| compound | symmetry | functional | volume [Å³ per atom] |
|---|---|---|---|
| Al8Fe4La | I4/mmm | r²SCAN | 15.3 |
| In3PdPtTi3 | P-6 | r²SCAN | 18.1 |